Computed values

## Ni-Au compound NiAu2 [Cmcm, no. 63]
SCAN results
V/N: 14.8 Å³/atom

## Na3TaF8 (sodium tantalum fluoride) [C2/c, no. 15], +1% (100) biaxial strain
B1WC results
theoretical lowest direct bandgap: 6.826 eV